Computed values

## Sr4Y4Mn2Fe3Zr3O24 (Cc)
HSE06 hybrid DFT results
formation energy: -2.9 eV per atom

## monoclinic GeO5SiZn (P2_1, No. 4)
r2SCAN+rVV10 results
formation energy: -2.2 eV per atom

## monoclinic HfNa3O5Tb (C2/m, No. 12)
r2SCAN meta-GGA results
formation energy: -2.9 eV per atom

## triclinic Cu2IrO5Sr2 (P-1, No. 2)
r2SCAN meta-GGA results
formation energy: -1.6 eV per atom

## monoclinic Co2MoNbS6 (C2/m, No. 12)
r2SCAN+rVV10 results
formation energy: -0.9 eV per atom

## monoclinic Ba2HfNbTe6 (P2_1/m, No. 11)
r2SCAN meta-GGA results
formation energy: -1.2 eV per atom

## triclinic lithium pyroarsenate (P-1, No. 2)
r2SCAN meta-GGA results
formation energy: -1.9 eV per atom

## orthorhombic BaCr5Fe3 (Amm2, No. 38)
r2SCAN meta-GGA results
formation energy: 0.3 eV per atom

## Ti2GeO5 (Pca21)
r2SCAN+U results
formation energy: -2.8 eV per atom

## orthorhombic CrNiSi4Y2 (Pmmn, No. 59)
r2SCAN meta-GGA results
formation energy: -0.7 eV per atom

## trigonal GaSe2Sn (P3m1, No. 156)
rev-vdW-DF2 results
formation energy: -0.5 eV per atom

## monoclinic AlNaTe2 (C2/m, No. 12)
r2SCAN meta-GGA results
formation energy: -0.8 eV per atom

## orthorhombic Au7BiCr (Amm2, No. 38)
r2SCAN meta-GGA results
formation energy: 0.0 eV per atom

## FeTiSnO6 (Cm)
r2SCAN+U+rVV10 results
formation energy: -2.2 eV per atom

## monoclinic N4Nb3 (C2/m, No. 12)
r2SCAN meta-GGA results
formation energy: -1.1 eV per atom

## NiAuSn2Bi4 (P21/m)
r2SCAN+rVV10 results
formation energy: -0.1 eV per atom